- Si2H6_ads → 2 SiH3_ads on Ir(111) (initial acac coverage 3.1 nm⁻²), 1.61 nm² cell, acac: acetylacetonate: r2SCAN+rVV10//rev-vdW-DF2 (remark: the same calculation in rev-vdW-DF2 missed its lab check on clean surfaces' barriers; a bond is so stretched that an adsorbate may be little more than its pieces; the layer rearranges into a higher form than its reference, and a lower one may exist; the layer has a lower arrangement that the search missed; the search may have missed a lower arrangement of the layer; the path may rise further; only an estimate, as no saddle converged) reverse activation energy relative to the separately adsorbed products 4.50 eV
- the reaction H2* → 2 H* on Mo(110) precovered with 2.3 (EtCp) per nm², 1.75 nm² cell: rev-vdW-DF2 (remark: this method missed its lab check on clean surfaces' barriers; the saddle has no imaginary mode on a rigid slab; the saddle is mainly another motion than the bond's breaking) reverse activation energy relative to the separately adsorbed products 1.26 eV, transition-state energy referenced to the vapor-phase reactant -0.16 eV
- SiH2Cl2* → SiHCl2* + H* step on CsCl-type RuSi(110) with Ru/Si termination and a PF3 precoverage of 3.1 nm⁻², 0.97 nm² cell: RPBE//rev-vdW-DF2 reverse activation energy relative to the separately adsorbed products 0.32 eV, transition-state energy referenced to the vapor-phase reactant 0.31 eV, change in transition-state energy from the clean surface, with both energies relative to the gas 0.76 eV
- dissociation of adsorbed Ru(cyclo[CH2CHCHCHCHCH]) into adsorbed Ru and adsorbed cyclo[CH2CHCHCHCHCH] on Ru(10-15) precovered with 11.8 O per square nanometre, 1.35 nm² cell: r2SCAN+rVV10//rev-vdW-DF2 (remark: the same calculation in rev-vdW-DF2 missed its lab check on clean surfaces' barriers; the layer rearranges into a higher form than its reference, and a lower one may exist; an adsorbed state may be short-lived; the barrier may be too high, as the path starts above the reactants' lowest state; the search may have missed a lower arrangement of the layer; a lower path may have been missed; only an estimate, as no saddle converged) reverse activation energy relative to the separately adsorbed products 1.30 eV